First-principles data

formula, case, functional, remark, result
reduced-density amorphous InGaZnO4 (ρ = 4.75 g cm⁻³), "O atom (bonded to 1 In, 1 Ga and 1 Zn at 1.86 to 2.02 Å), pristine, quenched model 7", r2SCAN with semicore states, such values missed their lab check; a learned potential made the glass, electric quadrupole coupling constant C_Q of the O-17 nucleus 5.07 MHz
reaction Ru(acac)2(CO)2* → Ru(acac)2(CO)* + CO* on Ru(0001) precovered with 5.0 H per nm², "1.59 nm² cell, acac: acetylacetonate", harmonic transition-state theory on optB88-vdW//rev-vdW-DF2, "the same calculation in rev-vdW-DF2 missed its lab check on clean surfaces' barriers; the search may have missed a lower arrangement of the layer; any barrier to entering the layer is left out; may be too fast, as any rise to the separated fragments isn't counted", decadic logarithm of the reactive sticking coefficient at 300 °C in the absence of blocking by the layer 0.0
gaseous SiH2(SMe2)⁻, "doublet, in loosely held pieces, anion of: (dimethyl sulfide)dihydridosilicon", ωB97X-D3(BJ), -, Hirshfeld charge of the silicon atom -0.53 e; Hirshfeld spin population ρ_spin(Si) 0.87
gaseous IF7, name: iodine heptafluoride, ωB97X-D3(BJ), -, shortest centre–ligand I–F bond distance 1.811 Å; maximum I–F distance (central atom to ligand) 1.870 Å; smallest ∠(F–I–F) 72 °; maximum F–I–F valence angle 180 °